According to DFT (r2SCAN), AlGa2N3 (aluminum gallium nitride) (Cc) has a mean distance from the Ga site to its 3 nearest neighbours of 1.951 Å.
According to DFT (PBE), B2 PtMn (at 10 GPa) has a net magnetic moment of 2.17 μB/atom.
At the DFT-LDA level, delta′-niobium nitride shows a density of states within about 0.2 eV of the Fermi level of 0.209 states/eV per atom and a mean Fermi velocity of 4.522 10⁵ m/s.
According to DFT (PBEsol), Al2PAs (P3m1) has a static dielectric constant of 11.1.
At the DFT (PBEsol) level, Cd2HgZnSe4 (Cm) shows a volume of 25.0 Å³/atom.
At the DFT (PBEsol) level, GeSi3O8 (C2/m) (-0.8% biaxial strain in the (001) plane) shows a longest distance from O to its first shell of neighbours of 1.901 Å and a strain normal to the (001) plane of 0.827 %.
According to MEAM (force field), MnCoNi6 intermetallic (P4/mmm) (+3% shear strain between [100] and [001]) has an energy relative to the unstrained cell of 3.440 meV/atom and a shear stress of 3.305 GPa.
According to PBE+D3(BJ), Al2SiO5 (Cmcm) (remark: doubtful: it includes the strain energy of another functional's geometry) has a formation energy of -2.88 eV/atom. As measured, Al2SiO5 (sillimanite, Pnma) has a formation enthalpy of -2584 kJ/mol (298 K, optimised to fit calorimetry and reversal experiments, calorimetry plus phase equilibria).
According to DFT (PBEsol), La3FeAl2O9 (Cmmm) (+1.5% biaxial strain in the (001) plane) has a spin polarisation near the Fermi level of -34.86 % and a mean in-plane stress, positive in tension of 1.950 GPa.
At the HSE06@PBE level, Na4Ag4Se2TeS (I4mm) shows a calculated band gap of 1.14 eV.
According to DFT (r2SCAN), Li2Sr3V4O13 (I4/mmm) has a largest spin moment on one atom of 0.760 μB.
At the DFT-LDA level, Sn2TeS (P4/mmm) (on the lattice of Pb2TeS) (remark: without LO-TO splitting) shows a highest zone-center phonon frequency of 90 cm-1.
According to DFT (PBE), GeHf3O8 (R3m) (remark: doubtful: it includes the strain energy of another functional's geometry) has a formation energy of -2.76 eV/atom.
According to DFT (r2SCAN), a sheet of Hf2Se3S3 (remark: doubtful) has a calculated band gap of 0.80 eV.
According to DFT (PBE), Fe2Co3Ag3 (P4mm) (-0.75% uniaxial strain along [001]) (remark: doubtful) has a spin polarisation near the Fermi level of -50.48 %.
According to HSE06@PBE, MgCd2SeTe2 (Cm) (+3% uniaxial strain along [010], other dimensions held) has a calculated smallest direct gap of 1.752 eV.